Computed values

Calculations on W2CoPt (I4/mmm) with r²SCAN+rVV10 yield a volume of 14.0 Å³ per atom.
With r2SCAN, we obtain for a neutral Cu_Pt center in PtCu2Al (P4/mmm) (32-atom supercell, referenced to the pure elements) a formation energy of 1.43 eV.
Calculations on the (110) Pt3CuAl2 surface (P4/mmm) (d_slab = 6.0 Å) with r²SCAN+SOC (remark: doubtful) yield a density of states within about 0.2 eV of the Fermi level of 0.470 states/eV per atom.
With MS0, we obtain for a W_Sc center in ScPtGa (P-62m) (dopant: W, 16.7%) a density of states within about 0.4 eV of the Fermi level of 0.474 states/eV per atom.
With PET-MAD-S 1.6 (machine-learned potential), we obtain for a neutral V_Al center in Sc4PdZnAl2 (R-3m) (32-atom supercell, referenced to the pure elements) a formation energy of 1.55 eV.
With r2SCAN, we obtain for BaNiAuP (P4/nmm) a density of states within about 0.2 eV of the Fermi level of 0.636 states/eV per atom.
With r2SCAN, we obtain for Zn3PbS4 (Pm-3m) (remark: doubtful: the cell and its end members may not have kept one structure) an energy of mixing from PbS and ZnS in the Fm-3m structure of 191.2 meV/atom.
With r2SCAN, we obtain for a Ge_Si center in TaMn2Si (Fm-3m) (1/8 substitution) a substitution energy of 0.87 eV.